{"compound": "a-HfO₂ (6.7 OH/nm²)", "system": "reaction O-[C4H12NSi]* + Hf(OiPr)4 → O-Hf(OiPr)3* + [C4H12NSi]OiPr (Hf(OiPr)4 = tetraisopropoxohafnium) at a full inhibitor layer of bis(dimethylamino)dimethylsilane (bound by SiMe2(NMe2)2 + H* → SiC4H12N* + C2H7N; 1.7 per nm²), slab cell with a surface area of 1.19 nm²", "method": "r2SCAN+rVV10", "remark": "not checked against measurements; crowded by its periodic images; one patch of a glass that a learned potential made", "activation barrier (from the adsorbed state) [eV]": 1.97}